First-principles data

Compound  Symmetry  System  lab value  Method  Result
CrNiRh  C2/c  -  -  DFT (r2SCAN)  ρ$_{calc}$ 9.52 g/cm³; energy above the convex hull of competing phases 60 meV atom⁻¹; atomization energy per atom 4.57 eV/atom; density of states at the Fermi energy 1.02 per eV per atom
TlCdI3  R3c  -  -  r2SCAN+rVV10  formation enthalpy -0.65 eV/atom
MoMn2Ga2  I4/mmm  -  -  DFT (r2SCAN)  ρ$_{calc}$ 7.65 g/cm³; atomization energy per atom 3.57 eV/atom; density of states at the Fermi energy 0.799 per eV per atom
CdGeN2  Pmc21  -  -  HSEsol  magnetic moment per atom 0.00 Bohr magnetons per atom
Ba4Cu2Sc2O9  Fmmm  -  -  DFT (r2SCAN)  formation enthalpy -2.70 eV/atom
TlIF$_{4}$  I4/mcm, no. 140  -  -  DFT (r2SCAN)  ρ$_{calc}$ 5.42 g/cm³; atomization energy per atom 2.78 eV/atom
CsZnRh$_{2}$Te$_{6}$  P$\bar{3}$1m, no. 162  -  -  DFT (r2SCAN)  magnetic moment per atom 0.00 Bohr magnetons per atom
BeFeF$_{4}$  I$\bar{4}$, no. 82  -  -  r2SCAN+U  mean atomic volume 16.9 Å3/atom
NbNiAs  Pnma, no. 62  -  -  DFT (r2SCAN)  theoretical VBM–CBM gap 0.00 eV
LuAlO$_{3}$  R$\bar{3}$c, no. 167  -  -  hybrid DFT (HSE06)  formation enthalpy -3.38 eV/atom
Li$_{4}$Ca$_{3}$SnBi$_{2}$  I4mm, no. 107  -  -  r2SCAN+rVV10  magnetic moment per atom 0.00 Bohr magnetons per atom
ThC2Cl2  Pmmn  -  -  r2SCAN+rVV10  formation enthalpy -1.03 eV/atom
ThFeC  P4$_{2}$/mmc, no. 131  -  -  DFT (r2SCAN)  current spin polarization P (maximized over direction) 0.0 %; max. AM spin splitting 0.00 eV; average AM spin splitting 0.000 eV
LaBiIrO$_{6}$  P3, no. 143  -  -  DFT (r2SCAN)  mean atomic volume 13.2 Å3/atom
LiEuAs  P$\bar{6}$m2, no. 187  -  -  r2SCAN+rVV10  shear modulus of elasticity 37.9 GPa; E-modulus 89 GPa
CuFeO(AsO$_{4}$)  C2/c, no. 15  -  -  r2SCAN+rVV10  mean atomic volume 11.3 Å3/atom
Fe$_{3}$VO$_{6}$  Pna2$_{1}$, no. 33  -  -  hybrid DFT (HSE06)  mean atomic volume 10.6 Å3/atom
LiPdO2  C2/m  double counting: following, kelvin: 600  -  PBEsol+DMFT at 600 K, paramagnetic  energy gap from paramagnetic DMFT 0.8 eV; largest dynamically screened local magnetic moment along a single axis in the paramagnetic phase (DMFT) 0.8 Bohr magnetons; maximum DMFT instantaneous local moment √⟨m_z²⟩ 1.20 Bohr magnetons
Ba3Nb6Si4O26  P-62m  -  -  DFT (r2SCAN)  magnetic moment per atom 0.00 Bohr magnetons per atom
NaLi$_{2}$P  Pmmn, no. 59  -  -  DFT (r2SCAN)  ρ$_{calc}$ 1.57 g/cm³; energy above the convex hull of competing phases 30 meV atom⁻¹; atomization energy per atom 2.56 eV/atom
NaBiTe$_{2}$  R$\bar{3}$m, no. 166  -  -  HSEsol  mean atomic volume 31.8 Å3/atom
SrAs2O6  P-31m  -  -  DFT-PBE  mean atomic volume 12.9 Å3/atom
BaSb$_{2}$O$_{6}$  P$\bar{3}$1m, no. 162  -  -  hybrid DFT (HSE06)  theoretical VBM–CBM gap 4.83 eV
SrHgSiS$_{4}$  I$\bar{4}$, no. 82  -  -  DFT (r2SCAN)  electronic dielectric permittivity ε$_{el}$ (r2SCAN meta-GGA) 5.45
Li$_{2}$NiAs  P4/nmm, no. 129  -  -  DFT (r2SCAN)  theoretical VBM–CBM gap 0.00 eV
K$_{2}$C$_{2}$O$_{5}$  C2, no. 5  -  -  DFT (r2SCAN)  mean atomic volume 14.9 Å3/atom
CuFeCrO$_{4}$  Imma, no. 74  -  -  r2SCAN+U  ρ$_{calc}$ 5.39 g/cm³; energy above the convex hull of competing phases 60 meV atom⁻¹; density of states at the Fermi energy 0.19 per eV per atom
Na2AgBr3  P-3m1  gap: HSE06  -  the Bethe-Salpeter equation (on r2SCAN's bands)  BSE binding energy of the lowest singlet exciton 0.480 eV; exciton singlet–triplet splitting 52.6 meV
B1 SrS  -  -  density 3.7 g/cm³ (NaCl type), cohesive energy 910 kJ/mol (heats of formation)  DFT-PBE  ρ$_{calc}$ 3.58 g/cm³; energy above the convex hull of competing phases -807 meV atom⁻¹; atomization energy per atom 4.50 eV/atom
Na$_{2}$U$_{3}$F$_{12}$  P3, no. 143  -  -  DFT (r2SCAN)  ρ$_{calc}$ 6.77 g/cm³; energy above the convex hull of competing phases -5 meV atom⁻¹; atomization energy per atom 5.52 eV/atom; density of states at the Fermi energy 0.70 per eV per atom
SrPtSn$_{3}$  I4mm, no. 107  -  -  DFT-PBE  mean atomic volume 27.0 Å3/atom
SrAlAsS  P3m1, no. 156  -  -  hybrid DFT (HSE06)  theoretical VBM–CBM gap 2.45 eV